Simulation summary

formula	space group	case	theory	remark	result
bare W(110)	-	reaction HfCp(NMe2)3 → C11H22HfN3* + H* (by C-H scission; HfCp(NMe2)3 = (cyclopentadienyl)tris(dimethylamido)hafnium), 1.13 nm² cell	optB88-vdW//r2SCAN+rVV10	not checked against measurements	ΔE_r for forming the adsorbed products from the non-interacting reactants -3.54 eV
gas-phase reaction AlMe3(SMe2) → AlMe3 + Me2S	-	-	a collision-limit estimate on ωB97M(2)//PBE0-D3(BJ)	not checked against measurements	log10 of the upper limit to the high-pressure-limit rate constant (s⁻¹) at 200 °C 10.2; log10 of the upper limit to the high-pressure-limit rate constant (s⁻¹) at 300 °C 11.4; log10 of the upper limit to the high-pressure-limit rate constant (s⁻¹) at 400 °C 12.3
decomposition of surface-bound SiI2 to surface-bound SiI and iodine adatom on Mo(111)	-	-	optB88-vdW//rev-vdW-DF2	the same calculation in rev-vdW-DF2 missed its lab check; the path may rise further; only an estimate, as no saddle converged; a reactant or product has no intact minimum; further bonds break past the saddle	activation energy (E_a) relative to the adsorbed reactant state 0.00 eV; TS energy vs. gas-phase reactant -4.07 eV
diffusion of the pair of substitutional S and a vacancy on Rh sites along the Σ3 (111)[1-10] symmetric tilt grain boundary in CsCl-type RhAl	-	-	PBEsol	not checked against measurements	defect segregation energy with respect to bulk RhAl (negative = bound) -2.06 eV
fluorinated α-Al2O3(0001), with 15.3 F per nm²	-	ligand transfer F* + HBr → Br* + HF, which hands Br to a top Al atom (originally bonded to 3 O and 3 F), 1.37 nm² cell	r2SCAN+rVV10	-	ZPE correction to the activation energy from the adsorbed state 0.06 eV; difference in zero-point vibrational energy between the transition state and the separated reactants 0.08 eV; zero-point energy correction to the pre-reaction adsorption energy 0.02 eV; ZPVE correction to ΔE_rxn (separated products relative to separated reactants) 0.03 eV
bare Cu2O(111)	-	ordered monolayer of the thiol C6H6S (R-SH → RS* + H*, R = phenyl, H* on a surface anion), 4.84 molecules per nm², 3 per cell	r2SCAN+rVV10 on rev-vdW-DF2 geometries	this kind of calculation missed its lab check; such changes were mostly too negative; a non-stoichiometric surface may be more stable; the molecules pull a cation off the surface, and may etch it	ΔWF upon coating (vacuum-level offset, band bending not included) -1.48 eV
Ni in place of one Si atom 3.5 Å below the Ni-terminated δ-Ni2Si(100) surface	-	b < a < c setting	r2SCAN+rVV10 on rescaled rev-vdW-DF2 geometries	the same calculation in rev-vdW-DF2 missed its lab check on pure metals; the clean slab may be magnetic	substitution energy relative to bulk Si and ferromagnetic bulk Ni 1.98 eV
Si–C bond cleavage in the SiC or SiCO cluster model Si(CH2SiH3)(OH)2-CH2SiH3 by HF2⁻ in aqueous solution	-	with 3 extra explicit water molecules and 1 M etchant, via an associative route	PBE0-D3(BJ)/SMD//B3LYP-D4	this method missed its lab check	Gibbs energy of activation at 25 °C taken as the largest increase from the reactants or any preceding minimum 148.4 kJ/mol; log10 of the Eyring rate constant per bond (s⁻¹) at 25 °C and 1 M etchant -13.2
breaking of the Si–N bond by aqueous HF in a Si(OSiH3)2(NH2)-NHSiH3 cluster representing silicon oxynitride	-	with 3 extra explicit water molecules and 1 M etchant, via an associative route	r2SCAN-D4/SMD//B3LYP-D4	this method missed its lab check; probably overstates the barrier, as another protonated group would leave first; ωB97M-V's Si-N barriers are far below those from measured etch rates	Gibbs energy of activation at 25 °C taken as the largest increase from the reactants or any preceding minimum 42.1 kJ/mol; log10 of the Eyring rate constant per bond (s⁻¹) at 25 °C and 1 M etchant 5.4
shorted BaTiO3 FeCAP (P4mm phase, (001) orientation) with NiO2-terminated LaNiO3(001) on both sides	-	single-domain BaO-terminated slab, 17 cation layers thick, cubic perovskite LaNiO3 constrained to the slab's in-plane lattice, abrupt contacts	r2SCAN+rVV10	not checked against measurements; sensitive to spin; a band edge is near the Fermi level in r2SCAN+rVV10, so carriers may spill into the film	out-of-plane electric field in the film (negative when opposite to the polarization) -2.4 MV/cm
alpha-quartz SiO2	P3221	vacancy of Si, charge -1, spin 1/2, about C1 symmetry, nucleus: O with 1 Si at 1.64 Å, with the most spin	PBEsol on HSE06 geometries	this charge is never the stable one	a_iso(¹⁷O) -18.2 MHz; axial component of the ¹⁷O hyperfine tensor, (A∥ − A_iso)/2 -99.0 MHz; eQV_zz/h at the ¹⁷O nucleus -10.5 MHz; integrated spin magnetization in the atom's Voronoi volume 0.682 electrons
reaction Ru(EtCp)(dmpd)* → Ru(cyclo[C(CHCH3)CHCHCHCH])(dmpd)* + H* on Ru(0001) precovered with 10.1 H per nm²	-	1.59 nm² cell, dmpd: 2,4-dimethylpentadienyl	harmonic transition-state theory on optB88-vdW//rev-vdW-DF2	the same calculation in rev-vdW-DF2 missed its lab check on clean surfaces' barriers; the search may have missed a lower arrangement of the layer; may be too fast, as any rise to the separated fragments isn't counted	base-10 logarithm of the forward reaction rate constant in s⁻¹ at 200 °C 6.1; base-10 logarithm of the forward reaction rate constant in s⁻¹ at 300 °C 7.3; base-10 logarithm of the forward reaction rate constant in s⁻¹ at 400 °C 8.1
substitutional Ta on one Si site 5.1 Å below the Si-terminated PtSi(011) surface	-	b < a < c setting	rev-vdW-DF2	this method missed its lab check on pure metals	substitution energy E_sub (Ta on the Si site, elemental solid reference states) 1.87 eV
gas-phase dissociative ionization e⁻ + WPhF5 → WPhF4 + F⁺ + 2 e⁻	-	-	B2GP-PLYP-D3(BJ)//ωB97X-D3(BJ)	not checked against measurements	thermodynamic energy threshold E_thr at 0 K 21.46 eV
bare Cu(111) slab	-	2,2,6,6-tetramethyl-3,5-heptanedione (enol) adsorbed, in-plane cell area 1.48 nm², pressure of the gas 10 Pa	transition-state theory on r2SCAN+rVV10	-	log10 of the fractional coverage of physisorbed or chemisorbed intact molecules in equilibrium with the gas at 250 °C, not counting reactions -3.8
N-decorated O vacancy near the interface of amorphous HfO2 on amorphous In2O3	-	5.4 Å from interface 1 on the amorphous HfO2 side	HISS	one site in one model; one charge is only metastable; includes a wider rearrangement of the stack; the same calculation in HSE06 missed its lab check	(+1/0) charge transition level above the VBM of amorphous In2O3 3.00 eV
aluminum nitride (AlN)	P6_3mc	Ga_Al at a c-type screw threading dislocation, b = [0001], line direction [0001], lowest-energy core found, one defect every 10.0 Å along the line	r2SCAN	-	d_NN(Ga) at the dislocation core, q = 0 1.96 Å; q_Löwdin(Ga) at the dislocation core, defect charge q = 0 0.87 e; distance r from the core center, most stable site, charge state 0 2.2 Å; Voronoi excess volume, before segregation, of its most favourable core site at charge 0 18.8 %
aqueous cleavage of the Si-H bond of Si-H on the dimer of a nine-atom cage cut from Si(100) and capped with H (a cluster model of silicon) by water	-	+3 explicit H2O, pure H2O, associative	ωB97M-V/SMD//B3LYP-D4	this method missed its lab check	gas-phase electronic contribution to the activation free energy at 25 °C 136.5 kJ/mol; solvation contribution to the Gibbs free energy of activation (implicit solvent, 25 °C) -35.5 kJ/mol; ΔZPE term of the free-energy barrier ΔG‡ at 25 °C -9.3 kJ/mol; thermal enthalpy contribution to ΔG‡ at 25 °C -1.2 kJ/mol; contribution of the entropy of activation to ΔG‡ at 25 °C (−TΔS‡) 48.2 kJ/mol
unsupported 6-cation-layer (101) slab cleaved from ferroelectric o-Hf0.5Zr0.5O2 (Pca21)	-	polar c axis, alternating Hf/Zr planes, (1×2) surface cell, 1 O²⁻ added to the positive face and as many removed from the negative face per 74 Å²	r2SCAN+rVV10	not checked against measurements; the k-mesh can miss a band edge	ionization energy (IE) of the surface toward which the polarization points 6.74 eV; ionization energy (IE) at the face with negative polarization charge 6.16 eV; EA of the positively polarized surface 2.84 eV; electron affinity χ of the negatively poled surface 2.26 eV; calculated VBM–CBM gap (counting any surface states) 3.89 eV
pair of neutral Nb and Lu atoms in vacuum	-	lowest-energy state found, separate α and β spatial orbitals	scalar-relativistic CCSD(T)	unlike r2SCAN's	net unpaired electron count at an internuclear distance of 1.4 Å 2; net unpaired electron count at an internuclear distance of 1.5 Å 2; net unpaired electron count at an internuclear distance of 1.6 Å 2
the reaction B2* → 2 B* on Al/Co-terminated CoAl(110)	-	-	harmonic transition-state theory on rev-vdW-DF2	this method missed its lab check on barriers; the saddle has no imaginary mode on a rigid slab	log10 of the site-normalized backward rate constant in s⁻¹ at unit coverages, 300 °C 3.6
β-Si3N4(0001) covered with NH2 (6.0 nm⁻²) and NH (6.0 nm⁻²)	-	band of the Si-N stretch of NH2 bonded to Si (mixed with the motion of the slab's own bonds; one mode per cell) at the reacting site before the step N-H* + SiMe3Cl → N-SiMe3* + HCl, supercell cross-section 1.5 nm²	rev-vdW-DF2	-	bond length averaged over the stretching bonds 1.741 Å
V_O defect in amorphous In-Ga oxide, In/Ga = 3/1	-	structure 1, 180 atoms per cell	HSE06 (relaxed in HSE06) + transition-state theory with r2SCAN prefactors	a learned potential made the glass; not checked against measurements	log10 of the defect diffusion coefficient in cm²/s for charge state +2 at 100 °C -19.8; log10 of the defect diffusion coefficient in cm²/s for charge state +2 at 200 °C -16.1; log10 of the defect diffusion coefficient in cm²/s for charge state +2 at 300 °C -13.6; log10 of the defect diffusion coefficient in cm²/s for charge state +2 at 400 °C -11.9
bare amorphous InGaZnO4	-	reaction Ta(NMe2)5 → Ta(NMe2)4* + NMe2* (dissociative adsorption), periodic surface cell, 1.16 nm²	rev-vdW-DF2//r2SCAN+rVV10	r2SCAN+rVV10 missed its lab check on barriers; one patch of a glass that a learned potential made; other bonds change too	E_a (relative to the adsorbed state) 0.67 eV; transition state energy with respect to the isolated reactants -1.76 eV; activation energy of the reverse reaction 1.39 eV; overall activation energy, largest rise from any state to a later one 0.67 eV